{"formula": "intermetallic CoAu₂Cu₃Sn₆", "sg": "No. 156", "xc": "r2SCAN+rVV10", "density of states within about 0.4 eV of the Fermi energy [states/eV per atom]": 0.411}
{"formula": "MgGeSn2O6", "sg": "R3", "case": "Pb substituting for Sn (site 2 of 2), 1 in 8", "xc": "evGW@r2SCAN", "calculated largest energy gap near the Fermi level [eV]": 2.477, "calculated ε(lowest unoccupied) − ε(highest occupied) [eV]": 2.477}